Calculated properties

## reaction AlH(Cp)* → AlH* + (Cp)* on Al/Ir-terminated IrAl(110)
harmonic transition-state theory on r2SCAN+rVV10//rev-vdW-DF2 results
remark: the same calculation in rev-vdW-DF2 missed its lab check on barriers; an adsorbate's ring lies on the surface, and has nearly left its metal; only an estimate, as no saddle converged
log₁₀ of the forward rate constant k<sub>f</sub> (s⁻¹) at 200 °C: 4.3
log₁₀ of the forward rate constant k<sub>f</sub> (s⁻¹) at 300 °C: 5.9
log₁₀ of the forward rate constant k<sub>f</sub> (s⁻¹) at 400 °C: 7.1

## the gas-phase ligand exchange MoO2(CH3)Cl + Al(CH3)3 → MoO2(CH3)2 + Al(CH3)2Cl
ωB97M-V//ωB97X-D3(BJ) results
remark: not checked against measurements
enthalpy of reaction at 298 K: -34.3 kJ mol⁻¹
ΔG of reaction at 100 °C and 1 bar: -35.5 kJ mol⁻¹
ΔG of reaction at 200 °C and 1 bar: -35.8 kJ mol⁻¹
ΔG of reaction at 300 °C and 1 bar: -36.1 kJ mol⁻¹
ΔG of reaction at 400 °C and 1 bar: -36.4 kJ mol⁻¹

## indium zinc oxide (amorphous, 1 In per 5 Zn), Zn atom (bonded to 4 O; 3.74 Å from the defect) at an O vacancy (charge +2; the missing O was bonded to 1 In and 3 Zn; nearest metals Zn at 2.4 Å, Zn at 2.5 Å, Zn at 2.7 Å, Zn at 3.1 Å and In at 3.1 Å)
r²SCAN results
remark: not checked against measurements; a learned potential made the glass; includes a lasting rearrangement of the glass; without the cell's charged background, about 0.2 eV higher per unit of positive charge; with the core hole its sign may differ
Zn 1s binding energy shift in the initial-state approximation, relative to the Zn mean in the pristine film: 0.29 eV
initial-state chemical shift of the Zn 1s XPS binding energy from the same atom's defect-free value: 0.14 eV

## the reaction Ni(cyclo[C(CHCH3)CHCHCHCH])(EtCp)* → Ni(EtCp)* + cyclo[C(CHCH3)CHCHCHCH]* on Ni/Si-terminated NiSi(010) (axes b < a < c)
rev-vdW-DF2 results
remark: the surface itself rearranges
Ni-C bond length in the transition state (breaking bond): 2.65 Å
magnitude of the imaginary frequency at the transition state in the rigid-slab approximation: 60 cm^-1
Bader charge on the adsorbate in the transition state (net): -1.64 e
ΔZPE‡ (forward): -0.03 eV

## monoclinic HfO<sub>2</sub>, space group P21/c, with Sr on 3.12% and W on 3.12% of cation sites, no applied stress, one SQS realization with cell contents Hf<sub>30</sub>SrWO<sub>64</sub>
r2SCAN+rVV10 results
remark: not checked against measurements
ΔE vs. Pca2_1: -34.6 meV per formula unit

## hexagonal lanthanum oxide, Ti<sub>La</sub> defect, total magnetic moment 1 μB for q = 0 and 0 μB for q = -1, metastable configuration at q = -1
DD-r2SCAN results
remark: a lower electronic state was found; such values missed their lab check
lattice relaxation energy in charge state 0, starting from the relaxed structure of charge state -1: 1.15 eV
electron–phonon coupling strength (Huang–Rhys factor) in charge state 0, from the geometry of charge state -1: 33
effective phonon frequency ħΩ for charge state 0 in the 0/-1 configuration coordinate diagram: 30 meV
effective phonon frequency ħΩ for charge state -1 in the 0/-1 configuration coordinate diagram: 28 meV

## a shorted capacitor of polar (Pca21) Hf0.5Zr0.5O2 (001) between Ti-ended TiN(111) electrodes, 8 cation planes thick, ordered alloy, rock-salt TiN strained to fit the film, abrupt single-domain model, polarization counted from cubic fluorite, with Ru in place of the metal of the electrode's first plane at its top interface, polarized toward the top interface
TASK on r2SCAN+rVV10 geometries results
remark: not checked against measurements; the reference film became distorted at an interface
ΔΦ<sub>B</sub>,n,top relative to the unmodified interface: 2.57 eV

## amorphous phase of InGaZnO<sub>4</sub>, reaction Zn-O + HBr → Zn-Br + H-O of one molecule with one Zn-O bond, lowest of all such bonds tested
PBE0-D3(BJ) on r2SCAN+rVV10 geometries results
remark: the same calculation in r2SCAN+rVV10 missed its lab check on reaction energies; a learned potential made the glass; the search is unsure in glasses with a metal; the attacked bond doesn't fully break
reaction energy relative to the gas-phase molecule and the pristine glass (negative = exothermic): -1.07 eV

## (41-53) twin interface of WC (WC structure)
r2SCAN + Landauer transport results
remark: this method missed its lab check on pure metals' clean boundaries
AR: 6.10 fΩ m²
1 − T̄ (T̄ = mean electron transmission probability): 62.6 %
Landauer G/A: 0.1026 ×10¹⁵ S/m²

## 3C-silicon carbide (space group F-43m, cubic), Cr<sub>Si</sub> defect, charge-neutral, N↑ − N↓ = 2
PBEsol (partly with r2SCAN force constants) + T-matrix results
remark: not checked against measurements; leaves out scattering by the defect's spin or reorientation; from a small supercell, whose images affect the defect strongly
lowest resonance frequency of phonon scattering from scattering phase shifts, sharp and broad resonances alike: 6.6 THz

## a-InGaZnO (In:Ga:Zn = 3:1:1), O atom (neighbours In at 2.03 Å (which has 6 O), In at 2.05 Å (6 O), In at 2.10 Å (6 O)), pristine, quenched model 8
r2SCAN ΔSCF results
remark: not checked against measurements; a learned potential made the glass
O 1s XPS binding energy shift vs. the mean over O atoms in the defect-free film: -0.60 eV

## trimolybdenum silicide (space group Pm-3n, cubic), interstitial C diffusion, p(CH<sub>4</sub>) = p(H<sub>2</sub>) = 1 bar, assuming a dilute solution and no compound formation
r2SCAN+rVV10 + harmonic transition-state theory on rescaled r2SCAN geometries and vibrations results
remark: not checked against measurements
log10 P (permeability in atoms/m/s, T = 100 °C): -37.2
log10 P (permeability in atoms/m/s, T = 400 °C): -8.1
log10 P (permeability in atoms/m/s, T = 800 °C): 5.6

## polar orthorhombic (Pca21) HfO2 with Gd on 12.5% of the cation sites and compensating vacancies on 3.12% of the O sites, clamped to the polar phase's (111) plane at -2% biaxial strain, in its own lowest orientation, one quasi-random Hf28Gd4O62 cell
r2SCAN+rVV10 results
remark: not checked against measurements
pseudocubic short-axis length: 5.053 Å
intermediate-length cell edge in the pseudocubic setting: 5.090 Å
length of the longest pseudocubic cell edge: 5.209 Å

## interstitial H near the interface of Si3N4 on GaN(1-100), 4.6 Å into the amorphous Si3N4 from interface 2, bonded to 1 N at charge +1, bonded to 1 Si at charge -1
TASK results
remark: one site in one model; one charge is only metastable; the same calculation in HSE06 missed its lab check
E(+1/0) − E<sub>V</sub>, with E<sub>V</sub> of GaN: 5.68 eV
E(+1/-1) − E<sub>V</sub>, with E<sub>V</sub> of GaN: 3.37 eV

## the second transition state in the aqueous cleavage of the Si-N bond of Si(NH2)3-NHSiH3 (a cluster model of silicon nitride) by water (helped by H3PO4), 3 further explicit waters, etchant at 1 mol/L, associative path; at this point: 2 H transfers
B3LYP-D4/C-PCM results
Si-N bond distance (bond to the leaving group): 1.719 Å
unsigned wavenumber of the imaginary mode: 971 cm^-1

## V on Ta's site in amorphous Ir45Ta55, mean over sites
PBEsol on r2SCAN geometries results
remark: not checked against measurements; a learned potential made the glass; only 2 sites gave a value
substitutional energy with respect to bulk vanadium and bulk tantalum: -0.22 eV

## gas-phase formation of RhH<sub>3</sub>F<sub>3</sub> and SiH<sub>3</sub>F from RhH<sub>2</sub>F<sub>4</sub> and SiH<sub>4</sub> via ligand exchange
ωB97X-D3(BJ) results
remark: a species has a lower, rearranged form
Rh–H internuclear separation for the new bond in the first-listed product: 1.56 Å
Mayer bond order of the first product's new rhodium–hydrogen bond: 0.78
first product's Hirshfeld charge on rhodium: 0.69 e

## subsurface interstitial O under the Ni-terminated δ-Ni2Si(100) surface, axes b < a < c, 1.9 O atoms/nm², most stable site 2.15 to 4.3 Å deep
BEEF-vdW on rescaled rev-vdW-DF2 geometries results
remark: the same calculation in rev-vdW-DF2 missed its lab check on pure metals; the clean slab may be magnetic
absorption energy (O referenced to gas-phase H<sub>2</sub>O − H<sub>2</sub>, negative = exothermic): 2.56 eV

## one Zr atom on free-standing monolayer GaSe with one Se vacancy in the upper face
HSE06+rVV10 on r2SCAN+rVV10 geometries results
remark: the same calculation in r2SCAN+rVV10 missed its lab check
energy at the top of the pass-through barrier, relative to the atom far from the sheet: -2.85 eV
energy difference between the penetration transition state and an adatom on the pristine sheet, positive if the transition state is higher: 1.93 eV

## a-InGaZnO (In:Ga:Zn = 2:1:2), Zn atom (neighbours O at 1.85, 1.94, 2.02 and 2.04 Å; nearest metal Zn at 2.84 Å; 2.36 Å from the defect) at an O vacancy (charge +2; the missing O was bonded to 1 In, 1 Ga and 2 Zn; nearest metals Ga at 2.1 Å, Zn at 2.4 Å, In at 2.6 Å, Zn at 2.8 Å and In at 3.1 Å)
r²SCAN results
remark: not checked against measurements; a learned potential made the glass; includes a lasting rearrangement of the glass; without the cell's charged background, about 0.2 eV higher per unit of positive charge; with the core hole its sign may differ
Zn 1s binding energy shift in the initial-state approximation, relative to the Zn mean in the pristine film: 0.25 eV
initial-state chemical shift of the Zn 1s XPS binding energy from the same atom's defect-free value: 0.47 eV

## the aqueous reaction SiF(NH2)2(N(SiH3)2) + H2O2 → SiF(NH2)2(OOH) + SiH3(NHSiH3), undissociated molecules at 1 mol/L in pure water, no explicit solvent
ωB97M-V/SMD//B3LYP-D4 results
remark: checked against only a few measurements
ΔG<sub>rxn</sub> at 25 °C: -18.4 kJ mol⁻¹
ΔE<sub>elec</sub> of reaction: -10.2 kJ mol⁻¹

## cassiterite (tin dioxide), Ta<sub>Sn</sub>-Zn<sub>Sn</sub> associate, charge 0, spin 1/2, about Cs symmetry, nucleus: Sn with 6 O at 2.01 to 2.08 Å, 4.7 Å from the atom with the most spin
PBEsol on HSE06 geometries results
Voronoi spin population of the atom: -0.001 electrons

## NH<sub>2</sub>/NH-terminated β-Si<sub>3</sub>N<sub>4</sub>(0001) with 6.0 NH<sub>2</sub> nm⁻² and 6.0 NH nm⁻², Ta atom (in C12H29N3Ta; bonded to 3 N, and to N of the surface) of the adsorbed product of the step N-H* + Ta(NtBu)(NEt2)3 → N-Ta(NtBu)(NEt2)2* + HNEt2, coverage 0.67 × 10¹⁴ cm⁻²
r2SCAN on r2SCAN+rVV10 geometries results
remark: the product may have lower forms
ground-state Bader charge of Ta: 2.44 e
Bader charge of Ta with the core hole (hole charge included): 2.20 e
number of electrons gained by the adsorbate on core-hole formation from Bader analysis, which overestimates the charge transfer: 0.31

## Mg_Se point defect in suspended monolayer 2H-WSe<sub>2</sub>
HSE06 results
remark: such values missed their lab check
(0/+1) CTL above the VBM: 0.43 eV
donor ionization energy (0/+1): 1.64 eV
ε(+1/0) − E<sub>vac</sub>: -5.04 eV
acceptor ionization energy (-1/0): 1.68 eV
(-1/0) CTL below the CBM: 0.40 eV
ε(0/-1) − E<sub>vac</sub>: -3.80 eV